| Compound | Method | Remark | Result |
|---|---|---|---|
| α-W(110)/GdTaO4(010) | r2SCAN+rVV10 with HSE06 band edges | this method failed a lab check: a barrier's change between two metals on one substrate; 4f levels left out | Ec − EF at the interface 0.935 eV; EF − Ev at the interface 4.67 eV |
| Ag(110)/Li2CN2(101) | r2SCAN+rVV10 with HSE06 band edges | this method failed a lab check: a barrier's change between two metals on one substrate | Ec − EF at the interface 2.65 eV; EF − Ev at the interface 2.27 eV |
| Im-3m Mo(110) on Pnma Sb2S3(100), fit 2 | r2SCAN+rVV10 with HSE06 band edges | this method failed a lab check: a barrier's change between two metals on one substrate | Ec − EF at the interface 0.754 eV; EF − Ev at the interface 1.03 eV |
| NiAs(10-10)/LiTa3O8(110) | r2SCAN+rVV10 with HSE06 band edges | this method failed a lab check: a barrier's change between two metals on one substrate | Ec − EF at the interface 0.237 eV; EF − Ev at the interface 4.67 eV |
| Ag(110)/Ag2BaSnS4(001), coincidence cell 2 | r2SCAN+rVV10 with HSE06 band edges | this method failed a lab check: a barrier's change between two metals on one substrate | Ec − EF at the interface 0.634 eV; EF − Ev at the interface 0.686 eV |
| Ta2C(0001)/BaO2(001), coincidence cell 2 | r2SCAN+rVV10 with HSE06 band edges | this method failed a lab check: a barrier's change between two metals on one substrate | Ec − EF at the interface 3.15 eV; EF − Ev at the interface 0.709 eV |
| P4/nmm TaMoN(001) on Pnma Ca2Si(100) | r2SCAN+rVV10 with HSE06 band edges | this method failed a lab check: a barrier's change between two metals on one substrate | Ec − EF at the interface 0.275 eV; EF − Ev at the interface 0.401 eV |
| Fm-3m Cu(110) on R-3m NiBr2(0001) | r2SCAN+rVV10 with HSE06 band edges | this method failed a lab check: a barrier's change between two metals on one substrate | Ec − EF at the interface 1.05 eV; EF − Ev at the interface 2.23 eV |
| Ag(100)/KAuO2(010) | r2SCAN+rVV10 with HSE06 band edges | this method failed a lab check: a barrier's change between two metals on one substrate | Ec − EF at the interface 1.57 eV; EF − Ev at the interface 1.33 eV |
| Al(100)/KNiF3(100) | r2SCAN+rVV10 with HSE06 band edges | this method failed a lab check: a barrier's change between two metals on one substrate | Ec − EF at the interface 2.26 eV; EF − Ev at the interface 3.98 eV |
| TaN on a SiGe(100) substrate | r2SCAN with HSE06 band edges | this method failed a lab check: a barrier's change between two nitrides or other such compounds on Si or Ge | Ec − EF at the interface 0.976 eV; EF − Ev at the interface 0.0588 eV |
| Sr(10-10)/CaMg2Bi2(10-11) | r2SCAN+rVV10 with HSE06 band edges | this method failed a lab check: a barrier's change between two metals on one substrate | Ec − EF at the interface 0.258 eV |